otherwise H-saturated Si(001)(2×1) containing rebonded SB steps, reaction SiH2Br2(g) → SiH2Br* + Br* (dissociative adsorption) at two neighbouring rebonded atoms at a step's foot (bare Si and bare Si), 4.73 nm² cell
functional: r2SCAN+rVV10
bond distance of the new Si-Si bond in the product state: 2.33 Å
d(Br-Si) of the new bond, product: 2.25 Å